DFT results

scandium palladium antimonide (ScPd₂Sb) (Immm) | GGA-PBEsol | N(E) within ~0.4 eV of E_F 0.284 states/eV per atom | total energy with respect to the Fm-3m structure -12.14 meV atom⁻¹
BaCaGeS4 (P21/m), -2% uniaxial strain along [100] | evGW0@PBEsol | calculated minimum direct band gap 4.319 eV